Simulation summary

## TlGaBi2 (P4/mmm), +0.8% uniaxial strain along [100]
DFT-PBE results
remark: doubtful
average v_F: 6.080 10⁵ m/s

## ZrSi (F-43m), at 12 GPa
MACE-MPA-0 (machine-learned potential) results
remark: without LO-TO splitting
maximum zone-center phonon frequency (no LO-TO splitting): 375 1/cm

## Mn3Ga (Pm-3n)
revPBE results
net spin moment: 0.63 μB/atom
measured: Mn3Ga (tetragonal D0_22, I4/mmm): saturation moment per atom = 0.25 μB (approximate value)

## LiAuO (Fddd)
DFT (r2SCAN) results
remark: doubtful: it includes the strain energy of another functional's geometry
formation energy: -0.99 eV/atom

## MgZnW2O8 (P2), biaxially strained by +1% in the (001) plane
DFT-PBE results
lattice parameter along the a axis: 4.786 angstrom
lattice parameter b: 5.838 angstrom
lattice constant c: 4.946 angstrom
ρ: 7.034 g/cc
avg. NN distance r_NN: 1.893 angstrom
shortest Mg–X distance (X in the first shell): 2.079 angstrom

## MAX-phase V2GaN, -2% strain applied along the [0001] axis
DFT-PBE results
density of electronic states g(E) within roughly 0.2 eV on either side of the Fermi level: 0.742 states/eV per atom
strain energy per atom: 2.907 meV/atom
σ_uniaxial (tensile > 0): -3.978 GPa

## Pt2GeSi (P2_1)
MACE-MPA-0 (machine-learned potential) results
remark: doubtful
cell volume per atom: 15.9 A^3/atom

## PdIr3GeSi (Pmma), at 9 GPa
DFT-PBE results
density of electronic states g(E) within roughly 0.4 eV on either side of the Fermi level: 0.534 states/eV per atom

## TaVN2 (P-6m2), +2% (0001) biaxial strain, out-of-plane dimension fixed
DFT (r2SCAN) results
lowest optical-branch frequency at the BZ center (negative for an imaginary mode): 208.9 1/cm

## PbGa2O4 (Ama2)
PBE0@PBE results
calculated direct band gap: 5.637 eV

## GeSi13 (R3m), -3% strain applied along the [1-100] axis
Tersoff (force field) results
cell volume per atom: 19.9 A^3/atom

## half-Heusler TiPtSn, +3% (001) biaxial strain, out-of-plane dimension fixed
DFT-PBEsol results
lowest optical-branch frequency at the BZ center (negative for an imaginary mode): 163.6 1/cm